{"compound": "Hf₂Au intermetallic", "space_group": "I4/mmm", "system": "(001)-plane biaxial strain: -0.75%", "method": "PET-MAD-S 1.6 (machine-learned potential)", "energy relative to the unstrained cell [meV/atom]": 0.565, "mean in-plane stress, positive in tension [GPa]": -0.624}
{"compound": "In₄Ga₂Sb₃As₃", "space_group": "P-4m2", "system": "under uniaxial strain of +1% in the [110] direction", "method": "GGA-PBE", "energy relative to the unstrained cell [meV/atom]": 0.312, "uniaxial stress, positive in tension [GPa]": 0.390}
{"compound": "LaPd2As2", "space_group": "I4/mmm", "system": "+2% biaxial strain in the (001) plane", "method": "PET-OMAD-S (machine-learned potential)", "energy relative to the unstrained cell [meV/atom]": 7.585, "mean in-plane stress, positive in tension [GPa]": 3.117}
{"compound": "CdHgBr4", "system": "sheet, +3.2% uniaxial strain in its plane, at right angles to a shortest lattice vector, other dimensions held", "method": "GGA-PBE", "energy relative to the unstrained cell [meV/atom]": 2.518, "uniaxial stress, positive in tension [N/m]": 0.560}